{"formula": "α-aluminium oxide", "case": "Bi-on-Al substitution", "xc": "r2SCAN", "nearest-neighbour distance d_NN of Bi (neighbour: O), charge -2 [Å]": 2.14, "off-center displacement of Bi (charge state -2) [Å]": 0.72}
{"formula": "ferroelectric orthorhombic hafnium(IV) oxide", "case": "Bi substitutional on Hf (Bi_Hf)", "xc": "r2SCAN", "nearest-neighbour distance d_NN of Bi (neighbour: O), charge +1 [Å]": 2.08, "off-center displacement of Bi (charge state +1) [Å]": 0.04}
{"formula": "cubic Y2O3", "sg": "Ia-3", "case": "Bi on Y's site, on the 8a site with 6 O neighbours at a mean 2.28 Å", "xc": "DD-RSH-CAM", "nearest-neighbour distance d_NN of Bi (neighbour: O), charge +2 [Å]": 2.10, "off-center displacement of Bi (charge state +2) [Å]": 0.00, "nearest-neighbour distance d_NN of Bi (neighbour: O), charge 0 [Å]": 2.35, "off-center displacement of Bi (charge state 0) [Å]": 0.00, "nearest-neighbour distance d_NN of Bi (neighbour: O), charge -2 [Å]": 2.31, "off-center displacement of Bi (charge state -2) [Å]": 0.77}
{"formula": "rhombohedral IGZO", "sg": "R3m, no. 160", "case": "Bi substitutional on In (Bi_In)", "xc": "HSE06", "nearest-neighbour distance d_NN of Bi (neighbour: O), charge +2 [Å]": 2.10, "off-center displacement of Bi (charge state +2) [Å]": 0.00, "nearest-neighbour distance d_NN of Bi (neighbour: O), charge 0 [Å]": 2.32, "off-center displacement of Bi (charge state 0) [Å]": 0.02}
{"formula": "HfZrO4", "sg": "P21", "case": "Bi on Zr's site, an ordered alloy", "xc": "r2SCAN", "nearest-neighbour distance d_NN of Bi (neighbour: O), charge +1 [Å]": 2.08, "off-center displacement of Bi (charge state +1) [Å]": 0.05}
{"formula": "rutile (titanium(IV) oxide)", "case": "Bi substitutional on Ti (Bi_Ti)", "xc": "r2SCAN", "nearest-neighbour distance d_NN of Bi (neighbour: O), charge +1 [Å]": 2.06, "off-center displacement of Bi (charge state +1) [Å]": 0.00, "nearest-neighbour distance d_NN of Bi (neighbour: O), charge -1 [Å]": 2.19, "off-center displacement of Bi (charge state -1) [Å]": 0.00}
{"formula": "rutile tin(IV) oxide", "sg": "P4₂/mnm, no. 136", "case": "Bi substitutional on Sn (Bi_Sn)", "xc": "DD-RSH-CAM", "remark": "this charge state isn't settled", "nearest-neighbour distance d_NN of Bi (neighbour: O), charge +1 [Å]": 2.07, "off-center displacement of Bi (charge state +1) [Å]": 0.00, "nearest-neighbour distance d_NN of Bi (neighbour: O), charge -1 [Å]": 2.24, "off-center displacement of Bi (charge state -1) [Å]": 0.00}
{"formula": "bixbyite diindium trioxide", "sg": "Ia3̄, no. 206", "case": "Bi substitutional on In (Bi_In), Wyckoff 24d, CN = 6 (O), d_avg = 2.19 Å", "xc": "HSE06", "nearest-neighbour distance d_NN of Bi (neighbour: O), charge +2 [Å]": 2.06, "off-center displacement of Bi (charge state +2) [Å]": 0.01, "nearest-neighbour distance d_NN of Bi (neighbour: O), charge +1 [Å]": 2.16, "off-center displacement of Bi (charge state +1) [Å]": 0.01, "nearest-neighbour distance d_NN of Bi (neighbour: O), charge 0 [Å]": 2.25, "off-center displacement of Bi (charge state 0) [Å]": 0.03}